Simulation summary

We ran r²SCAN on ordered Mg0.5Zn0.5BeSe1.5S0.5 (Cm) and found that its average distance between Se and its 4 nearest neighbours is 2.373 Å and its average distance between S and its 4 nearest neighbours is 2.285 Å.